Simulation summary

When a Hf atom (bonded to 1 H at 2.00 Å and 6 O at 2.06 to 2.48 Å; bonded to the added H; 2.7 Å into the orthorhombic Hf0.5Zr0.5O2 from the electrode's outer plane that the polarization points away from) at interstitial H (1.8 Å into the orthorhombic Hf0.5Zr0.5O2 from the electrode's outer plane that the polarization points away from) in a stack of TiN(111)/o-Hf0.5Zr0.5O2/TiN(111) capacitor is calculated with r2SCAN ΔSCF (remark: atoms' shifts narrowly missed their lab check; one small model of the interface; the stack's own moments are left out; a final state screened by an electron from the metal, up to 1 eV under the poorly screened one; the oxide's binding energies are probably too high), the Hf 4f BE shift vs. HfF4(g) (solid from EF, gas from E_vac) is -8.85 eV.